Crystal & Space group & Theory & Magnetic moment per atom [μ_B/atom] \\
\hline
KTiO(BO₃) & P3c1, #158 & r2SCAN & 0.0 \\
SrAl(HF2)F4 & C2 & r2SCAN & 0.0 \\
Na2ReNCl4 & Imm2 & rev-vdW-DF2 & 0.0 \\
WO3 & C2 & r²SCAN+U & 0.0 \\
NaAlSe₂ & Fdd2, #43 & r²SCAN+rVV10 & 0.0 \\
NaMnSb & P4/nmm, #129 & r2SCAN & 0.0 \\
Hg₂AuTaF₆ & P3̄1m, #162 & r²SCAN+rVV10 & 0.0 \\
CaP & Fm3̄m, #225 & PBEsol & 0.0 \\
Ir₂AlGe₂ & P3̄m1, #164 & r2SCAN & 0.0 \\
In4Te4SeS & Pc & r²SCAN+rVV10 & 0.0 \\
BaPdBiSb & Cmcm & PBEsol & 0.0 \\
RbSbSiO₅ & Pna2₁, #33 & r2SCAN & 0.0 \\
Sb(OH)₂Br & Fmm2, #42 & optB86b-vdW & 0.0 \\
Sc2Ti2NbC2N3 & R-3m & PBEsol & 0.0 \\
CsTe2O6 & R-3m & r2SCAN & 0.0 \\
Na₆HCl₃ & P4mm, #99 & r²SCAN+rVV10 & 0.0 \\